crystal & space group & case & method & remark & ΔE$_{sub}$ [eV] \\
\hline
Ga3AlN4 & Fmm2 & Sn substituting for Al, 1 in 4 & DFT (LDA) & doubtful: it includes the strain energy of another functional's geometry & 4.6 \\